Calculated properties

FeGaB (#65) | PET-OMat, harmonic, on a structure that the potential relaxed and DFT didn't | minimum optical mode frequency at Γ from a machine-learning force field (MLFF, imaginary modes negative) 67 1/cm | MLIP highest zone-center phonon frequency without the non-analytical correction 899 1/cm | MLIP-predicted frequency of the softest cell-doubling mode (negative for an unstable mode) 40 1/cm | largest imaginary phonon frequency from a machine-learning potential (given as negative, 0 if none) 0 1/cm | MLIP maximum phonon frequency 907 1/cm | ⟨ω_ph⟩ (ML potential) 324 1/cm
CoThCl6 (#52) | HSE06+D3 | calculated lowest direct bandgap 4.49 eV | calculated density 3.55 g/cm3
NbVO5 (#9) | DFT-HSE06 | calculated bandgap energy 3.49 eV
monoclinic CoGe (C2/m), no spin | DFT-r2SCAN | calculated density 8.43 g/cm3 | E_coh per atom 4.35 eV per atom | density of states at the Fermi level 0.482 per eV per atom; vs observed: CoGe (Ni3Sn4 type, C2/m): density 8.24 g/cm³ (pycnometric)
BiAuHfTe4 (#164) | r2SCAN+rVV10 | atomic volume 31.2 A^3/atom
LiBa2BiO (#123), (201) facet | r2SCAN+rVV10 (remark: perhaps lowered by a distortion) | specific surface energy 0.51 J/m2
LiCaP (P63mc) | DFT-r2SCAN | magnetization M 0.00 Bohr magnetons per atom
Cu5FeRh6O13 (#187), transition: Néel | HSE06 fit to orders | paramagnetic Curie temperature θ_p by energy-mapping analysis with HSE06 -1923 K
CuCrSnSe4 (Imma) | DFT-r2SCAN | calculated density 5.91 g/cm3 | E_compound − E_competing phases -18 meV/atom | E_coh per atom 3.53 eV per atom; vs observed: CuCrSnSe4 (cubic, Fd-3m): density 6.01 g/cm³ (X-ray density)
Hf3SiC2 (#194) | DFT-r2SCAN | magnetization M 0.00 Bohr magnetons per atom
YMn2Co (#63) | DFT-r2SCAN | calculated density 5.70 g/cm3 | E_compound − E_competing phases 178 meV/atom | E_coh per atom 3.82 eV per atom | density of states at the Fermi level 0.58 per eV per atom
BaLaMgF7 (P-1), no spin | r2SCAN+U | atomic volume 14.6 A^3/atom
Zr2SnSe5 (#8) | DFT-HSE06 | calculated lowest direct bandgap 1.25 eV | calculated E_g^SOC 1.06 eV
NbMoO2 (Pm) | DFT-r2SCAN (remark: the magnetic order is undecided) | maximum on-site magnetic moment 0.50 Bohr magnetons | magnetization 0.15 T | absolute DOS spin polarization at E_F 28 % | energy of the lowest non-ferromagnetic order relative to the ferromagnetic state 0.0 meV per magnetic atom
Ca2TiTcO6 (#14) | DFT-r2SCAN | magnetization M 0.00 Bohr magnetons per atom
Cr5C2Se (Cmmm) | DFT-r2SCAN | atomic volume 13.0 A^3/atom